{"compound": "aqueous conversion of [Te(HO2)(OH)3] (seesaw, singlet, ligand bound by 1 O, protonated at O) to [Te(HO2)(OH)3(H2O)] (square pyramidal, singlet, ligand bound by 1 O, protonated at O)", "system": "balanced by liquid water; ligand, in any protonation state: peroxide", "method": "ωB97M-V/SMD//B3LYP-D4 with no outer waters", "remark": "not checked against measurements", "change in standard Gibbs free energy at 25 °C [kJ/mol]": 10.2}
{"compound": "sinoite (disilicon dinitride oxide)", "system": "phosphorus substitutional on silicon adjacent to a fluorine substitutional on oxygen, in its lowest form at each charge", "method": "DD-r2SCAN", "remark": "not checked against measurements", "relaxation volume of the defect with charge 0 [Å^3]": 8.6, "strain derivative of the formation energy in charge state 0 under tensile biaxial strain in the (001) plane [meV/%]": -172, "dE_f/dε (uniaxial stress ∥ [100], tensile ε > 0, q = 0) [meV/%]": -38}
{"compound": "C-type yttrium oxide", "system": "silicon substitutional on yttrium adjacent to a silicon substitutional on yttrium, charge +1, spin 1/2, on the Y site with 6 O at a mean 2.28 Å and the Y site with 6 O at a mean 2.28 Å, about C1 symmetry, nucleus: O with 4 Y at 2.22 to 2.39 Å, 2.39 Å from the atom with the most spin", "method": "DD-PBE0 on HSE06 geometries", "remark": "this charge is never the stable one", "a_iso(¹⁷O) [MHz]": -17.4, "electron–nuclear dipolar coupling constant T for ¹⁷O (A∥ = A_iso + 2T) [MHz]": -3.43, "¹⁷O CQ [MHz]": -1.11, "N↑ − N↓ in the atom's Voronoi cell [electrons]": 0.061}
{"compound": "beta-Si3N4 (10-10) (clean surface)", "system": "O atom (in C2H3O2; bonded to C, and to Si of the surface; one of 2 alike) of reacted acetic acid (split into C2H3O2 (on Si) and H (on N)), coverage 0.76 per nm²", "method": "r2SCAN on r2SCAN+rVV10 geometries", "remark": "other products may be lower; less sure, as electrons probably drifted into a level that the hole pulls down", "final-state Bader charge of O, including the core-hole charge [e]": -0.79, "adsorbate Bader electron gain in the core-hole state (overstates charge transfer)": 0.24}
{"compound": "pristine α-Al2O3(1-102)", "system": "C atom (bonded to 3 H and C) of intact adsorbed EtSH, coverage 0.82 per nm²", "method": "r2SCAN+rVV10", "remark": "at best metastable, as a reacted form is lower", "distance from C to its nearest bonded H neighbour [Å]": 1.09, "longest C–H bond [Å]": 1.10, "C–C bond length [Å]": 1.52, "height h above the top non-H atom of the adsorbate-free slab [Å]": 2.2}
{"compound": "amorphous SiO2 surface with 4.1 OH groups per nm²", "system": "band of the N-C stretch of CH2 bonded to C and N (mixed with the N-C stretch of CH3 bonded to N; C-C stretch of CH3 bonded to C; the 2nd highest in wavenumber of 3 such; one mode per cell) at the reacting site before the step O-H* + O-Hf(NEtMe)3* → (O)2Hf(NEtMe)2* + HNEtMe (earlier: Hf(NEtMe)4 binds at O-H and loses NEtMe as HNEtMe), 1.5 nm² cell", "method": "GGA-PBEsol", "remark": "one small patch, and a learned potential made the glass", "average length of the stretching bonds [Å]": 1.451}
{"compound": "a-InGaZnO (In:Ga:Zn = 1:1:2)", "system": "In atom (bonded to 4 O; 2.62 Å from the defect) at interstitial H (charge +1; as a hydroxyl; nearest metals Ga at 2.5 Å, In at 2.6 Å, In at 2.7 Å, Ga at 2.9 Å and Zn at 3.0 Å)", "method": "r²SCAN", "remark": "such values missed their lab check, which had only other elements; a learned potential made the glass", "¹¹⁵In C_Q [MHz]": -264, "quadrupolar asymmetry parameter ηQ": 0.30}
{"compound": "Nb4N3", "space_group": "I4/mmm, #139", "system": "palladium diffusion via vacancies, on Nb's site, paired with a vacancy of Nb, rich limits set by the pure elements or spontaneous vacancies, ignoring other compounds", "method": "r²SCAN", "remark": "this method missed its lab check; diffusion in real samples may be far faster", "activation energy of diffusion with equilibrium vacancies, Nb-rich [eV]": 4.88, "activation energy of diffusion with equilibrium vacancies, N-rich [eV]": 3.25}
{"compound": "adsorbate-free Cu(100) surface", "system": "ordered monolayer of the thiol C6H5F9S (R-SH → RS* + ½ H2, R = 1H,1H,2H,2H-perfluorohexyl), 2.63 molecules per nm², 1 per cell", "method": "optB88-vdW on rev-vdW-DF2 geometries", "remark": "this kind of calculation missed its lab check; without the metal adatoms that real thiolates bind; such changes were mostly too negative; noisy by about 0.05 eV", "work function difference (coated minus uncoated) [eV]": -0.69}
{"compound": "InAlP2 (P-4m2) with Si on 12.5% of the In sites (1.4×10²¹ cm⁻³)", "system": "ordered alloy, periodic array of neutral dopants, at the undoped r2SCAN lattice, no spin-orbit coupling", "method": "LAK on r2SCAN geometries", "remark": "not checked against measurements", "EC at 0.21 of ΓZ minus E_CBM (undoped host) [eV]": 0.137, "variation with doping of Ec − E_CBM for the valley at 0.21 of the way from Γ to Z [eV]": 0.001, "Ec(R) − E_CBM in the undoped host [eV]": 0.324, "doping-induced change in the R conduction-valley energy relative to the CBM [eV]": -0.129}
{"compound": "rs-GaN with 6.25 cation% Mg and 2.08 cation% Mo", "system": "stress-free, one quasi-random Ga44Mg3MoN48 cell", "method": "HSE06 on r2SCAN+rVV10 geometries", "remark": "the same calculation in r2SCAN+rVV10 missed its lab check", "relative energy with respect to the wurtzite phase [meV per formula unit]": 824.7}
{"compound": "MgO (magnesium oxide)", "system": "technetium substitutional on magnesium, charge 0, spin 1/2, about D4h symmetry, nucleus: Tc with 6 O at 2.15 to 2.21 Å, part of the defect and with the most spin", "method": "PBEsol on HSE06 geometries", "remark": "not checked against measurements", "CQ(⁹⁹Tc) [MHz]": 45.2}
{"compound": "hydroxyl-covered monoclinic HfO2(001) with a bridging OH density of 7.6 × 10¹⁴ cm⁻²", "system": "Cl atom (in CH3AlCl; bonded to Al, and to Hf of the surface; accepting an H bond from O) of the adsorbed product of the step O-H* + AlMe2Cl → O-AlMeCl* + CH4, coverage 0.95 per nm²", "method": "r2SCAN+rVV10", "remark": "the product may have lower forms", "r(Cl-Al) [Å]": 2.36, "bond length between adsorbate Cl and surface Hf [Å]": 2.68, "length of the hydrogen bond accepted from oxygen, measured between H and the acceptor [Å]": 2.34, "height h above the top non-H atom of the adsorbate-free slab [Å]": 1.2}
{"compound": "ZnO (zinc oxide)", "system": "vacant zinc site adjacent to a silver substitutional on zinc, charge 0, spin 1/2, about Cs symmetry, nucleus: Zn with 4 O at 1.97 to 1.98 Å, 2.99 Å from the atom with the most spin", "method": "HSE06", "remark": "the isotropic part lacks core polarization", "⁶⁷Zn isotropic hyperfine interaction A_iso [MHz]": -3.90, "b(⁶⁷Zn) (hyperfine convention A∥ = a + 2b) [MHz]": 0.09}
{"compound": "gaseous Mo(vtms)(CO)4", "system": "name: tetracarbonyl(vinyltrimethylsilane)molybdenum", "method": "ωB97M-V//ωB97X-D3(BJ)", "remark": "a structure keeps a stray imaginary mode", "ΔE for cation relaxation from the neutral equilibrium structure [eV]": -0.36, "change in anion energy upon geometry optimization from the neutral structure [eV]": -0.77}
{"compound": "bare Ta(110) slab", "system": "Si atom (bonded to 4 Ta of the surface) of reacted Si2Cl6 (split into ClSi (on Ta), 5 × Cl (on Ta) and Si (on Ta)), coverage 0.81 per nm²", "method": "PBEsol ΔSCF on r2SCAN+rVV10 geometries", "remark": "not checked against measurements; other products may be lower", "vacuum-referenced Si 2p3/2 binding-energy shift (work function of the adsorbate-free surface added) vs. gas-phase Si2Cl6 (Si bonded to 3 Cl and Si) [eV]": -6.04}
{"compound": "Si-H cleavage, Si(GeH3)3-H cluster for SiGe, acid hydrolysis with H3O⁺, aqueous", "system": "3 further explicit waters, etchant at 1 mol/L, direct path with no adduct", "method": "B3LYP-D4/C-PCM", "remark": "this method missed its lab check; probably too high, as the hydronium must stay beside the bond", "Gibbs free energy increase at 25 °C between the two points that define the ωB97M-V barrier [kJ/mol]": 146.9}
{"compound": "SiHCH3* → SiCH3* + H* on Si/Ti-terminated Ti5Si3(0001)", "method": "harmonic transition-state theory on RPBE//rev-vdW-DF2", "remark": "the program warned about an electronic state; the barrier may be too low, as DFT didn't follow the whole path", "log10 kf(200 °C) in s⁻¹": 12.4, "log10 kf(300 °C) in s⁻¹": 12.7, "log10 kf(400 °C) in s⁻¹": 13.0, "log₁₀(k_−1/s⁻¹), reverse step, per site with θ = 1 for each reacting adsorbate, T = 300 °C": 5.9}
{"compound": "amorphous In-Ga oxide (In:Ga = 1:2)", "system": "Ga atom (bonded to 5 O at 1.87 to 2.12 Å) (the lower in coupling of 2 such), defect-free, quenched sample 3", "method": "LAK on r2SCAN geometries", "remark": "such values missed their lab check; a learned potential made the glass", "⁷¹Ga quadrupole coupling constant (C_Q) [MHz]": -14.5}
{"compound": "BaTiO3 perovskite (1 Al replacing Ti, 1 H interstitial, 8-f.u. cell)", "system": "lowest arrangement found, stress-free, space group P1, pseudocubic axes a ≤ b ≤ c", "method": "r2SCAN+rVV10", "remark": "this method missed its lab check; the cell is polar, so this may be a frozen ferroelectric's response", "wavenumber of the soft transverse optical phonon polarised along a [1/cm]": 81, "soft-mode frequency along the b axis [1/cm]": 141, "wavenumber of the soft transverse optical phonon polarised along c [1/cm]": 169, "ratio of the soft-mode dielectric strength to the ionic permittivity along a": 0.69, "ratio of the soft-mode dielectric strength to the ionic permittivity along b": 0.19, "fractional soft-mode contribution to ε_ion along c": 0.23}
{"compound": "dimer-reconstructed Ge(100)-(2×1) surface with each dimer atom capped by one Cl", "system": "etch step (*Ge)GeCl3 + F(g) → *Ge• + GeCl3F(g) (F• breaking the last Ge-Ge back bond; once the site has reacted with 2 Cl2), 1.28 nm² cell", "method": "r2SCAN+rVV10", "remark": "includes the strain of a crowded layer", "ZPE correction to the adsorption energy before reaction [eV]": 0.02, "ZPE correction to the reaction energy (separated reactants → separated products) [eV]": 0.04}
{"compound": "V2N (divanadium nitride)", "space_group": "P-31m, #162", "system": "In impurity, rich limits set by the pure elements or spontaneous vacancies, ignoring other compounds", "method": "PBEsol on r2SCAN geometries", "remark": "the same calculation in r2SCAN missed its lab check; this route is in doubt", "equilibrium activation energy for diffusion by the V vacancy mechanism, relative to its most stable site (V-rich limit) [eV]": 5.34, "equilibrium activation energy for diffusion by the V vacancy mechanism, relative to its most stable site (N-rich limit) [eV]": 3.66}
{"compound": "adsorbate-free W(110) surface", "system": "ordered monolayer of the carboxylic acid C11H5F17O2 (R-COOH → RCOO* + ½ H2, R = 1H,1H,2H,2H-perfluorodecyl), 2.83 molecules per nm², 1 per cell", "method": "rev-vdW-DF2", "remark": "not checked against measurements; a carboxylate has bent over, and binds through its carbon too", "SAM formation energy per molecule vs the unfunctionalized surface and gas-phase precursor (negative if exothermic) [eV]": -2.83, "monolayer formation energy per unit area from the uncoated surface and the gas (negative if favourable) [eV/nm²]": -8.0}
{"compound": "polar orthorhombic (Pca21) ZrO2 with Y on 6.25% of the cation sites and Cl on 3.12% of the anion sites", "system": "stress-free, one quasi-random Zr30Y2O62Cl2 cell", "method": "r2SCAN+rVV10", "mass density [g/cc]": 5.933, "effective polar phonon wavenumber [1/cm]": 292}